DFT results

According to RPBE//rev-vdW-DF2, acac loss from adsorbed Ir(acac)(CO)2, giving Ir(CO)2* and acac*, over Ir(111) at a precoverage of 6.2 CH3 per nm² (1.61 nm² cell, acac: acetylacetonate) (remark: DFT didn't follow the whole path) has a transition-state energy referenced to the vapour-phase reactant of 4.10 eV and a ΔETS relative to the clean surface (gas-phase reference for both) of 3.60 eV.
According to optB88-vdW//rev-vdW-DF2, the reaction chd* → cyclo[CH2CHCHCHCHCH]* + H* on Ru(0001) precovered with 1.9 (Cp) per nm² (1.59 nm² cell, chd: 1,3-cyclohexadiene) (remark: the same calculation in rev-vdW-DF2 missed its lab check on clean surfaces' barriers; any barrier to entering the layer is left out) has a transition-state energy referenced to the vapour-phase reactant of -1.73 eV.
At the RPBE//rev-vdW-DF2 level, the reaction of 1,3-cyclohexadiene (chd*) to cyclo[CH2CHCHCHCHCH]* + H* on I-covered Mo(110) with 5.3 I per nm² (1.12 nm² cell, chd: 1,3-cyclohexadiene) (remark: the layer rearranges into a higher form than its reference, and a lower one may exist; any barrier to entering the layer is left out) shows a transition-state energy referenced to the vapour-phase reactant of 2.08 eV.